DFT results

crystal & symmetry & method & remark & E_form [eV atom⁻¹] \\
\hline
Cd2Pb2S3Te & No. 6 & MACE-MPA-0 (machine-learned potential) & - & -0.46 \\
GaAlSeS & No. 6 & BLYP+D3(BJ) & - & -0.88 \\
MgHf5 & No. 123 & DFT (PBEsol) & - & 0.05 \\
NaGaO2 & I-42d & DFT-LDA & - & -2.05 \\
SnTi3 & No. 123 & N12 & - & -0.37 \\
Ag2AuPt & No. 187 & HSE06 hybrid DFT & doubtful: it includes the strain energy of another functional's geometry & -0.05 \\
NbHfP2 & No. 160 & HSE06 hybrid DFT & - & -1.15 \\
LiGaSe2 & I-42d & DFT-LDA & - & -0.89 \\
NiRhIr2 & No. 119 & RPA@r2SCAN & - & 0.00 \\
RhCaN & No. 131 & HSE06 hybrid DFT & - & -0.62 \\
CdPb4Te5 & No. 139 & r2SCAN meta-GGA & - & -0.47 \\
Zr2HfC & No. 15 & r2SCAN meta-GGA & - & -0.49 \\